Computed values

| formula | system | theory | remark | ground-state Bader charge of O [e] | Bader charge on core-ionised O, counting the hole's positive charge [e] |
|---|---|---|---|---|---|
| a-HfO₂ (6.7 OH/nm²) | surface O atom (bonded to 2 H and Hf; donating 2 H bonds to O; 1.5 Å below the adsorbate-free surface's top heavy atom) beside adsorbed atomic S, surface coverage 0.84 nm⁻² | r²SCAN on r²SCAN+rVV10 geometries | one small patch, and a learned potential made the glass; a bond of the surface opens | -1.38 | -0.86 |